Simulation summary

According to HSE06, a neutral S vacancy in Cu3AsS4 (P-43m) (32-atom cell, from the pure elements) (remark: doubtful: it includes the strain energy of another functional's geometry) has an E_f of 0.62 eV. According to r2SCAN+rVV10, neutral interstitial Li (Li_i) in trigonal cesium lanthanum lead fluoride (CsLaPbF6) (P3) (27-atom cell, from the pure elements) has an E_f of 0.16 eV. According to OFR2, a neutral Te antisite on the In site (TeIn) (site 2 of 2) in monoclinic In2BiSbTe6 (Cm) (30-atom cell, from the pure elements) (remark: doubtful: it includes the strain energy of another functional's geometry) has an E_f of 1.39 eV. According to PBEsol, a neutral vacant Ca site (VCa) in rhombohedral CaMgSc2Zn4 intermetallic (R-3m) (32-atom cell, from the pure elements) has an E_f of 1.21 eV. At the rev-vdW-DF2 level, neutral interstitial H (H_i) in trigonal MgLaRu intermetallic (P31m) (27-atom cell, from the pure elements) (remark: doubtful: it includes the strain energy of another functional's geometry) shows an E_f of -0.33 eV. According to PBEsol, a neutral vacant Nb site (VNb) in cubic NbRhNi4 intermetallic (F-43m) (24-atom cell, from the pure elements) has an E_f of 5.38 eV. At the PBEsol level, a neutral vacant In site (VIn) (4-fold site) in monoclinic magnesium cadmium indium oxide (MgCdIn4O8) (C2/m) (28-atom cell, from the pure elements) shows an E_f of 7.87 eV. According to r²SCAN, neutral interstitial C (C_i) in tetragonal calcium niobium oxide (Ca6NbO8) (I4/mmm) (30-atom cell, from the pure elements) has an E_f of 1.04 eV.